First-principles data

InBNAs (space group P3m1) by r2SCAN -> G_H 69.67 GPa, VRH Young's modulus 175.9 GPa, c11 232.8 GPa, c12 66.39 GPa, c13 47.45 GPa, c33 329.1 GPa
Pb2ZrSnO6 (space group P4/mmm), on the lattice of Ba2ZrSnO6 by PBE -> theoretical electronic band gap 1.63 eV